DFT results

1. solid C8H18Br4Si2 (SMILES CC(C)(C)[Si](Br)(Br)[Si](Br)(Br)C(C)(C)C), molecular crystal, space group P-1, 1 formula unit per primitive cell: r²SCAN+rVV10//rev-vdW-DF2 (remark: the same calculation in rev-vdW-DF2 missed its lab check on differences between like compounds; melting and decomposition are ignored; a very soft mode may overstate the entropy and pressure) log₁₀(P_sat/Pa) at 25 °C -2.0, log₁₀(P_sat/Pa) at 75 °C 0.6, log₁₀(P_sat/Pa) at 125 °C 2.5, log₁₀(P_sat/Pa) at 175 °C 3.9, temperature for a sublimation pressure of 1 Torr 388 K
2. gas-phase reaction Sc(Me-amd)3 + H2O → Sc(OH)(Me-amd)2 + HMe-amd, Me-amd: N,N'-dimethylacetamidinato: ωB97M(2)//PBE0-D3(BJ) (remark: not checked against measurements) heat of reaction at 298 K (ΔH, negative if exothermic) 18.6 kJ mol⁻¹
3. gas-phase reaction SiH3(NEt2) + NH3 → SiH3(NH2) + HNEt2: PBE0-D3(BJ) (remark: not checked against measurements) heat of reaction at 298 K (ΔH, negative if exothermic) -2.5 kJ mol⁻¹, ΔS(298 K, 1 bar) for the reaction 16 J/(mol K)
4. a-InGaZnO4 obtained at a quenching rate of 3 K ps⁻¹, O atom (bonded to 2 In, 1 Ga and 1 Zn; 2.66 Å from the defect) at interstitial H (charge -1; as H on metal; nearest metals Ga at 1.6 Å, Zn at 1.8 Å, Zn at 2.5 Å, Ga at 2.6 Å and Zn at 2.7 Å): HSE06 on r²SCAN geometries (remark: such values missed their lab check; a learned potential made the glass; usually not the lowest form at this charge; the sign means little, as η is near 1) ¹⁷O quadrupole coupling constant (C_Q) -1.39 MHz
5. 4-atom copper nucleus on the clean monoclinic HfO2(-111) surface, most favorable adsorption geometry found, cluster unreacted with the surface: r²SCAN+rVV10 (remark: this method missed its lab check) Eb/n relative to isolated adatoms (positive = attractive) 1.05 eV, E_detach (one atom to an isolated adatom) 1.69 eV, formation energy per atom with respect to bulk metal 1.42 eV, average binding energy per atom of the supported cluster, free-atom reference (positive = bound) 2.72 eV, E_frag (2 + 2 atoms, fragments adsorbed) 0.89 eV
6. bare W(110), reaction SiPh(OMe)3 → C9H13O3Si* + H* (by C-H scission; SiPh(OMe)3 = trimethoxy(phenyl)silane), 1.13 nm² cell, gas at 10 Pa: transition-state theory on optB88-vdW//r²SCAN+rVV10 (remark: r2SCAN+rVV10 missed its lab check on sticking probabilities; assumes that the H is carried off; crowded by its periodic images; with estimated vibrations) log10 of the net turnover frequency in s⁻¹ at 150 °C, neglecting competing reactions 3.6, log10 of the net turnover frequency in s⁻¹ at 250 °C, neglecting competing reactions 4.2, log10 of the net turnover frequency in s⁻¹ at 350 °C, neglecting competing reactions 4.2, log10 of the net turnover frequency in s⁻¹ at 450 °C, neglecting competing reactions 4.1
7. cubic zinc-blende GaN with 4.17% of the cations substituted by In, zero stress, one Ga46In2N48 special quasirandom structure (SQS): r²SCAN+rVV10 V per cation 22.93 Å^3
8. amorphous gallium-zinc oxide (1:2 Ga:Zn), O atom (bonded to 1 Ga and 3 Zn; 2.92 Å from the defect) at an O vacancy (charge 0; the missing O was bonded to 4 Zn; nearest metals Zn at 1.5 Å, Zn at 1.5 Å, Zn at 1.8 Å, Ga at 2.9 Å and Zn at 3.0 Å): LAK on r²SCAN geometries (remark: such values missed their lab check; a learned potential made the glass) ¹⁷O quadrupole coupling constant (C_Q) 2.57 MHz
9. free-standing ZrO2 slab (parent phase: polar orthorhombic Pca21, orientation: (001), cation layers: 2), 1 extra F⁻ on the positive face and 1 F in place of O on the negative per 27 Å² cell, polar c-axis, faces named by the as-cut polarization direction: r²SCAN on r²SCAN+rVV10 geometries (remark: not checked against measurements; the film left that phase as it relaxed, and what it became depends on the search; rough, as the bare film leaves this phase) total-energy change from the pristine slab per charge pair introduced at the surfaces, with HF as reactant and H2O as product (negative = exothermic) -1.778 eV
10. single gas-phase pair of neutral Ar and Ni atoms, lowest potential curve found, separated-atom asymptote set to zero: scalar-relativistic LDA (remark: not checked against measurements) two-body interaction energy at 0.2 Å separation 9498.5 eV, two-body interaction energy at 0.25 Å separation 5914.1 eV, two-body interaction energy at 0.3 Å separation 3817.5 eV, two-body interaction energy at 0.35 Å separation 2554.0 eV, two-body interaction energy at 0.4 Å separation 1779.4 eV, two-body interaction energy at 0.45 Å separation 1289.2 eV
11. the aqueous cleavage of the Ge-F bond of [GeF5-F]²⁻ by water (helped by HF), 3 further explicit waters, etchant at 1 mol/L, dissociative path: ωB97M-V/SMD//B3LYP-D4 (remark: this method missed its lab check; continuum solvation is poor at so high a charge) electronic energy of the reactant complex relative to the isolated reactants -50.9 kJ mol⁻¹, electronic energy of the first transition state relative to the separated reactants (Ge-F breaks and H transfer) 31.1 kJ/mol, electronic energy of the intermediate relative to the separated reactants (with the bond broken and nothing in its place) 27.7 kJ/mol, E_elec(PC) rel. to isolated reactants -34.2 kJ mol⁻¹
12. surface reaction CH2OH(ads) → CHOH(ads) + H(ads) on C49-TiSi2(021) with Si termination (lattice parameters a < c < b): harmonic transition-state theory on r²SCAN+rVV10//rev-vdW-DF2 (remark: the same calculation in rev-vdW-DF2 missed its lab check on barriers) log10 of the forward rate coefficient in s⁻¹ at 200 °C 2.5, log10 of the forward rate coefficient in s⁻¹ at 300 °C 4.3, log10 of the forward rate coefficient in s⁻¹ at 400 °C 5.5, log10 of the backward rate constant in site⁻¹ s⁻¹ at 300 °C and unit coverages 8.9